First-principles data

SrBaN6Cl2 in Pm | LAK | mean atomic volume: 18.5 Å^3/atom
Sn2MgP2 in Cmc2_1 | r2SCAN | mean atomic volume: 25.1 Å^3/atom